Calculated properties

crystal, space group, system, theory, result
V₃W₂Mo₃, Immm, "(0 1 0) face, 8.7 Å slab", PBEsol, work function 4.74 eV
Ba₂NH, P3̄m1, "As at the N position (AsN), substituted fraction x = 1/9", r2SCAN, substitution energy -0.10 eV